Simulation summary

1. HfZrTi2Te8 (space group C2/m): MS-B86bl (remark: doubtful: it includes the strain energy of another functional's geometry) energy relative to the composition-weighted average of ZrTiTe$_4$ and HfTiTe$_4$ in their P2/m forms 0.070 meV per atom